Task: estimate the PBE0-D3(BJ) result for the gas-phase reaction GeMe3(CH2tBu) → GeMe3 + CH2tBu.
Answer: d(Ge-C) to the leaving ligand in the reactant 1.969 Å, total Wiberg-Mayer bond order to the dissociating ligand 0.89, relaxed bond stiffness (inverse compliance) of the bond being cleaved 239 N/m, net Bader charge on the leaving group in the reactant -0.38 e and non-ZPE-corrected dissociation energy to fragments in their unrelaxed geometries 362 kJ/mol

Task: estimate the PBE0-D3(BJ) result for the gas-phase reaction GeMe3(NEtMe) → GeMe2(NEtMe) + Me.
Answer: d(Ge-C) to the leaving ligand in the reactant 1.957 Å, total Wiberg-Mayer bond order to the dissociating ligand 0.87, relaxed bond stiffness (inverse compliance) of the bond being cleaved 247 N/m, net Bader charge on the leaving group in the reactant -0.40 e and non-ZPE-corrected dissociation energy to fragments in their unrelaxed geometries 362 kJ/mol

Task: estimate the PBE0-D3(BJ) result for the gas-phase reaction GeCl2(CO) → GeCl2 + CO (remark: a ligand is only loosely held).
Answer: d(Ge-C) to the leaving ligand in the reactant 2.658 Å, total Wiberg-Mayer bond order to the dissociating ligand 0.27, net Bader charge on the leaving group in the reactant 0.03 e and non-ZPE-corrected dissociation energy to fragments in their unrelaxed geometries 20 kJ/mol

Q: What does PBE0-D3(BJ) give for the gas-phase reaction GeMe3(OtBu) → GeMe2(OtBu) + Me?
A: The d(Ge-C) to the leaving ligand in the reactant is 1.950 Å, the total Wiberg-Mayer bond order to the dissociating ligand is 0.88, the relaxed bond stiffness (inverse compliance) of the bond being cleaved is 254 N/m, the net Bader charge on the leaving group in the reactant is -0.39 e and the non-ZPE-corrected dissociation energy to fragments in their unrelaxed geometries is 372 kJ/mol.